PW91 predicts that InAsCrO6 (P312) has a net magnetization of 0.2 μ_B/atom.

r2SCAN+D3(BJ)-ATM gives the (100) surface of K4IrO4 (I4/m) (15.6 Å film) a net magnetization of 0.3 μ_B/atom.

PW91 gives Al2NiCo (P4/mmm) a net magnetization of 0.1 μ_B/atom.

PBE gives the (010) VHfO4 surface (Cmmm) (film 10.0 angstroms in thickness) (remark: doubtful) a net magnetization of 0.2 μ_B/atom.